Calculated properties

compound; theory; result
D022-TiGa3; r²SCAN; current spin polarization P (majority minus minority) 0.0 %
rhombohedral calcium monouranate; r2SCAN, of the electrons alone; "double refraction 0.298; RI 2.374"